Simulation summary

BeSiO₃ (space group Aem2, No. 39), gap: G0W0, wavelength: 160, thickness: 500 | r²SCAN with independent particles and G0W0's gap, where absorption reaches 1 per μm (remark: by direct transitions alone, 1.31 eV above the indirect gap) | optical absorption edge taken at α = 1 μm⁻¹ 10.64 eV
MoSCl (space group P-1), gap: HSE06, wavelength: 589, thickness: 500 | r²SCAN with independent particles and HSE06's gap, where absorption reaches 1 per μm (remark: by direct transitions alone, 0.41 eV above the indirect gap) | optical absorption edge taken at α = 1 μm⁻¹ 1.70 eV